First-principles data

We ran r2SCAN+rVV10 on initially bare cubic TaN(100), after replacing 10.4 N per nm² by O (0.77 nm² supercell) (remark: a rebuilt layer, which a real surface needn't reach; from a provisional projection; the starting surface has a lower form) and found that its ⟨ICOHP⟩ of O–Ta bonds, added O bound to 3 Ta is -4.49 eV and its ⟨ICOBI⟩(O–Ta), added O, CN_Ta = 3 is 0.54.